First-principles data

hexagonal AgAu$_{6}$Zn$_{6}$ [No. 191] / r2SCAN / states at the Fermi level: 0.27 per eV per atom
orthorhombic Y$_{3}$Rh$_{2}$Si$_{2}$ [No. 57] / r2SCAN / states at the Fermi level: 0.49 per eV per atom
orthorhombic La$_{5}$Ge$_{2}$Bi$_{2}$ [No. 64] / r²SCAN+rVV10 / states at the Fermi level: 0.73 per eV per atom
Ti3NiIr2GaAl2 [Amm2] / r2SCAN / states at the Fermi level: 0.17 per eV per atom
orthorhombic CrFe$_{6}$Al$_{5}$ [No. 65] / r2SCAN / states at the Fermi level: 0.54 per eV per atom
rhombohedral Na$_{5}$Ce$_{3}$Se$_{8}$ [No. 166] / r²SCAN+rVV10 / states at the Fermi level: 0.92 per eV per atom
monoclinic Na$_{2}$U$_{2}$HfSe$_{6}$ [No. 12] / r²SCAN+rVV10 / states at the Fermi level: 0.076 per eV per atom
hexagonal Ca$_{3}$Mg$_{2}$Pd$_{3}$ [No. 193] / r2SCAN / states at the Fermi level: 0.40 per eV per atom
tetragonal Ca$_{2}$Pd$_{5}$Sn [No. 107] / r2SCAN / states at the Fermi level: 0.25 per eV per atom
Sr3In2Ge4 [C2/m] / r2SCAN / states at the Fermi level: 0.067 per eV per atom
orthorhombic Mo$_{2}$O$_{3}$F [No. 63] / r²SCAN+U / states at the Fermi level: 0.084 per eV per atom
hexagonal Hf$_{5}$FeSn$_{3}$ [No. 193] / r2SCAN / states at the Fermi level: 0.57 per eV per atom